According to optB88-vdW//rev-vdW-DF2, NH2NH on the (110) surface of molybdenum precovered with 5.3 bromine atoms per nm² (A = 1.12 nm²) (remark: the same calculation in rev-vdW-DF2 missed its lab check on clean surfaces; the layer rearranges into a higher form than its reference, and a lower one may exist) has a formation energy relative to NH3(g) and H2(g) of 0.10 eV and a shift in adsorption energy vs. the clean surface (positive if weaker) of 0.50 eV. At the r2SCAN level, substitutional F on the O site in amorphous In-Zn-O (In:Zn = 1:2) (relative to half a molecule each of F2 and O2, electron chemical potential at the CBM, O site with original nearest neighbours Zn at 1.95, 1.98 Å and In at 2.17, 2.28 Å) (remark: a learned potential made the glass; not checked against measurements; one site in one model) shows a formation energy at charge +1 of -1.85 eV. At the RPBE//rev-vdW-DF2 level, atomic H adsorbed on Ru(0001) precovered with 1.3 cymene per nm² (1.59 nm² cell, cymene: p-cymene) (remark: the same calculation in rev-vdW-DF2 missed its lab check on clean surfaces) shows an energy of formation from H2(g) of -0.47 eV. According to optB88-vdW//rev-vdW-DF2, CH3NC(CH3)NCH2O adsorbed on the Cu (111) facet (remark: the same calculation in rev-vdW-DF2 missed its lab check) has a ΔE_f [CH4(g)/NH3(g)/H2O(g)/H2(g) reference] of 4.33 eV. At the HISS level, fluorine interstitial (F_i) in amorphous In-Ga oxide with In:Ga = 1:2 (fluoride site at q = -1, bond lengths F–Ga 1.95 Å and F–In 2.13 Å, E_F at the CBM, referenced to ½F2) (remark: a learned potential made the glass; not checked against measurements; one site in one model) shows a formation energy at charge -1 of -3.69 eV. At the RPBE//rev-vdW-DF2 level, atomic O on the mixed Al/Rh-terminated RhAl(110) surface (remark: the same calculation in rev-vdW-DF2 missed its lab check) shows a formation energy relative to H2O(g) and H2(g) of -0.13 eV. At the HSE06 level, an H interstitial near where pseudomorphic Al0.25Ga0.75N meets the (0001) face of GaN (2.5 Å into the Al0.25Ga0.75N from interface 1, the Ga face, (0001), of GaN against Al0.25Ga0.75N, bonded to 1 Ga + 1 N at charge +1, bonded to 1 Al + 2 Ga at charge -1, Fermi level at the VBM of GaN, against H2 molecules) (remark: one site in one model; its depth differs with its charge; not checked against measurements) shows a formation energy of the defect with charge q = +1 of -0.62 eV. According to RPBE//rev-vdW-DF2, C2(ads) on NiSi(111) with Ni/Si termination (remark: the same calculation in rev-vdW-DF2 missed its lab check) has a formation energy relative to CH4(g) and H2(g) of 4.22 eV. According to optB88-vdW//rev-vdW-DF2, MoHCp2 adsorbed on Si-terminated hexagonal MoSi2(10-11) (remark: the same calculation in rev-vdW-DF2 missed its lab check; the surface itself rearranges) has an E_form (ref. Mo(s), CH4(g), H2(g)) of 9.98 eV. At the rev-vdW-DF2 level, SiI2CH3 adsorbed on Si-terminated ZrSi2(021) (axes c < a < b) (remark: this method missed its lab check) shows a ΔE_f [CH4(g)/SiH4(g)/HI(g)/H2(g) reference] of -2.65 eV. At the optB88-vdW//rev-vdW-DF2 level, atomic Si adsorbed on Co/Si-terminated CoSi(100) precovered with 14.1 Si per nm² (A = 1.56 nm²) (remark: the same calculation in rev-vdW-DF2 missed its lab check on clean surfaces; an adsorbed state may be short-lived) shows a formation energy relative to SiH4(g) and H2(g) of 0.06 eV. According to rev-vdW-DF2, adsorbed SiCl3 on Si-terminated Mo3Si(110) (remark: this method missed its lab check) has a formation energy relative to HCl(g), SiH4(g) and H2(g) of -3.73 eV.